DFT results

We ran LDA on r2SCAN+rVV10 geometries on an M-phase (P21/c) ZrO₂ (001) film with 6 layers of metal ions and vacuum on both sides (2x1 cell, bare film, Ba-doped at 1 Zr sites with 1 O vacancy, cell area 54 Å², dopants in the 2nd cation layer) (remark: the same calculation in r2SCAN+rVV10 missed its lab check; includes a lasting rearrangement of the host; the doped film is only metastable with the dopants in the middle) and found that its barium segregation energy from the film interior, negative if favorable is -0.693 eV per Ba.
When a substrate-free TiO₂ film (tetragonal rutile, P42/mnm) with (110) orientation and 6 layers of cations (2x1 cell, bare film, Ba-doped at 1 Ti sites with 1 O vacancy, cell area 38 Å², dopants in the 2nd cation layer) is calculated with PBEsol on r2SCAN+rVV10 geometries (remark: the same calculation in r2SCAN+rVV10 missed its lab check), the barium segregation energy from the film interior, negative if favorable is -0.729 eV per Ba.